Computed values

Crystal  Case  Functional  Remark  Result
germanium-alloyed rutile TiO2 containing 1 Ge in place of Ti per 8 formula units  film of Cm symmetry, (110) orientation, epitaxially clamped to IrO2  GGA-PBEsol  not checked against measurements; for one orientation of the dopants  lowest optical phonon frequency ω(Γ) for the 24-atom cell with no LO-TO correction 46 cm-1; highest optic-mode wavenumber at the Brillouin-zone centre (cell of 24 atoms, LO–TO splitting omitted) 823 cm-1
gaseous SbCl3(PH3)  name: trichloro(phosphine)antimony  ωB97M-V//ωB97X-D3(BJ)  -  contribution of chlorine 3p atomic orbitals to the molecular orbital that loses an electron on vertical ionization 33 %; contribution of phosphorus 3p atomic orbitals to the molecular orbital that loses an electron on vertical ionization 25 %; contribution of antimony 5s atomic orbitals to the molecular orbital that loses an electron on vertical ionization 17 %; contribution of antimony 5p atomic orbitals to the molecular orbital that loses an electron on vertical ionization 14 %; contribution of phosphorus 3s atomic orbitals to the molecular orbital that loses an electron on vertical ionization 7 %; root-mean-square radius of the orbital emptied on vertical ionisation 2.5 Å
Ru(0001) (clean surface)  reaction Ru(EtCp)2 → C14H17Ru* + H* (by C-H scission; Ru(EtCp)2 = bis(ethylcyclopentadienyl)ruthenium) at a full inhibitor layer of 1,2-ethanedithiol (bound by ethanedithiol → C2H5S2* + ½ H2; 3.2 per nm²), less one molecule per cell,, in-plane cell area 1.57 nm², pressure of the gas 10 Pa  transition-state theory on rev-vdW-DF2//r2SCAN+rVV10  not checked against measurements; assumes that the H is carried off; with estimated vibrations  common logarithm of the net per-site reaction rate in s⁻¹ at 150 °C, competition from other reactions ignored 4.2; common logarithm of the net per-site reaction rate in s⁻¹ at 250 °C, competition from other reactions ignored 4.0; common logarithm of the net per-site reaction rate in s⁻¹ at 350 °C, competition from other reactions ignored 3.6
zinc blende AlN co-doped with 8.33% Zn and 4.17% Ta on the cation sites  zero stress, one Al42Zn4Ta2N48 special quasirandom structure (SQS)  r²SCAN  not checked against measurements  relative energy (wurtzite phase = 0) 82.3 meV per formula unit
H in-diffusion at Co/Si-terminated CoSi(100)  the most weakly bound atom of an adsorbed layer of 10.3 H atoms/nm² (8 per cell), with the others left on the surface, from its most stable site on the surface to that up to 2.15 Å deep, no tunneling  rev-vdW-DF2 + harmonic transition-state theory  not checked against measurements; metastable, as a structure with two adatoms bonded lies lower; rough, as the saddle is mainly a motion of other atoms  decadic logarithm of the 200 °C rate coefficient in s⁻¹ 2.5; decadic logarithm of the 300 °C rate coefficient in s⁻¹ 4.3; decadic logarithm of the 400 °C rate coefficient in s⁻¹ 5.6
gas-phase dissociative electron attachment e⁻ + ZnEt(NHtBu) → ZnEt⁻ + NHtBu  -  B2GP-PLYP-D3(BJ)//ωB97X-D3(BJ)  not checked against measurements  reaction threshold energy from thermochemistry at 0 K 2.61 eV
reaction 23/2 NiAl(s) + Ni(iPr-dad)2(g) → 5/2 Ni5Al3(s) + 4 AlN(s) + 8 C(s) + 8 CH4(g)  iPr-dad: 1,4-diisopropyl-1,4-diazabutadiene  rev-vdW-DF2  this method missed its lab check, putting depositions too far uphill  reaction energy (electronic) -13.18 eV; free energy change of the reaction at 200 °C, 1 bar of each gas -17.74 eV; free energy change of the reaction at 300 °C, 1 bar of each gas -18.55 eV; free energy change of the reaction at 400 °C, 1 bar of each gas -19.34 eV
Mo_1 on monolayer MoTe2  -  r2SCAN+rVV10  the adatom is metastable, as it's lower once it enters or rearranges the surface; functionals disagree on its spin  nearest-neighbor Te distance at the lowest-energy site 2.86 Å; elevation above the unadsorbed surface's outermost atom at the energetically lowest site 1.96 Å; Bader partial charge at the energetically preferred site 0.36 e; magnitude of the adatom's Hirshfeld magnetic moment (spin only) at the lowest-energy site 4.61 μB
Y-doped InGaZnO4 (R3m, 25% of Zn sites substituted, 3.1×10²¹ cm⁻³)  crystal with separate Ga and Zn layers, neutral dopants in a periodic supercell, undoped r2SCAN lattice parameters, without SOC  TASK on r2SCAN geometries  the same calculation in HSE06 missed its lab check  calculated change in Eg on adding as many electrons to the undoped host in jellium -0.074 eV; absorption-edge upshift ΔE (undoped host + jellium, same electron concentration n) 1.866 eV; conductivity effective mass of the undoped host with an equal electron concentration in jellium 0.649 m0; unscreened plasma frequency of the undoped host with the same number of electrons in a jellium background 2.55 eV
amorphous InGaO_x (In/Ga = 3/1)  O atom (bonded to 4 In; 3.94 Å from the defect) at interstitial H (charge -1; as H on metal; nearest metals In at 1.8 Å, In at 1.9 Å, Ga at 2.8 Å, Ga at 3.2 Å and In at 3.5 Å)  HSE06 on r2SCAN geometries  such values missed their lab check; a learned potential made the glass; usually not the lowest form at this charge  ¹⁷O QCC (C_Q) 2.04 MHz
SrTiO3 (perovskite, 8 f.u.) with Mg-for-Ti substitution (×1) and O vacancy (×1)  lowest-energy configuration found, zero stress, space group P1, pseudocubic axes with a ≤ b ≤ c  GGA-PBEsol  the same calculation in r2SCAN+rVV10 missed its lab check; the cell is polar, so this may be a frozen ferroelectric's response; omits the quantum motion that keeps real SrTiO3 non-polar  a-axis soft-mode frequency 69 cm-1; soft phonon frequency for polarization along b 69 cm-1; soft-mode frequency along the c axis 30 cm-1; fraction of the a-axis ionic permittivity due to the soft mode 0.12; soft-mode fraction of the ionic dielectric constant along b 0.17; c-axis soft-mode contribution normalized to the c-axis ionic dielectric constant 0.72
O adsorbed on clean Cu(110), coverage 16.7 nm⁻²  reaction O(g) → O(surface), 0.72 nm² surface cell  r2SCAN+rVV10  this method missed its lab check; a rebuilt layer, which a real surface needn't reach; r2SCAN+rVV10's magnetism here may be an artefact  average reaction energy from zero to this coverage -4.47 eV
La/Cl co-substituted rutile TiO2 (1 Ti-site La and 1 O-site Cl per 8 f.u.)  most stable configuration found, fully relaxed cell, orthorhombic Imm2, parent rutile axes with a ≤ b  GGA-PBEsol  not checked against measurements; the cell is polar, so this may be a frozen ferroelectric's response; undoped rutile TiO2 comes out much too soft; includes local shifts around the defects  formal-charge ionic polarization 17.1 μC/cm²
amorphous InGaZnO4  O atom (neighbours Ga at 1.84 Å (which has 4 O), Ga at 1.89 Å (3 O), Zn at 1.92 Å (5 O); 2.82 Å from the defect) at an O vacancy (charge +1; the missing O was bonded to 1 In and 3 Ga; nearest metals Ga at 2.0 Å, Ga at 2.3 Å, Ga at 2.4 Å, In at 2.5 Å and Ga at 3.7 Å)  HSE06 on r2SCAN geometries  a learned potential made the glass; it may ionize in a larger cell; this form is never the stable one in HSE06  Ns↑ − Ns↓ in the atom's PAW sphere 0.007 electrons; l = 1 projected spin population in the atom's PAW augmentation sphere 0.036 electrons
Ruddlesden-Popper phase Sr5Ti4O13  (001) film at +1% biaxial strain, space group Cmc21, the ideal Ruddlesden-Popper cell's axes a ≤ b  r2SCAN+rVV10  not checked against measurements; its symmetry isn't settled  length of lattice vector a 3.932 Å; unit-cell dimension b 3.932 Å; c 35.651 Å; volume per formula unit 275.55 Å^3; average M–X–M angle between connected octahedra 176.3 deg
bare W(110) slab  surface W atom (bonded to 10 W, and to O of the adsorbate; level with the adsorbate-free surface's top heavy atom; one of 4 alike) beside reacted O2 (split into 2 × O (on W)), adsorbed at an areal density of 0.88/nm²  r2SCAN+rVV10  other products may be lower  smallest bonded W–W distance 2.66 Å; longest W–W bond 3.20 Å; W(surface)-O(adsorbate) bond distance 2.04 Å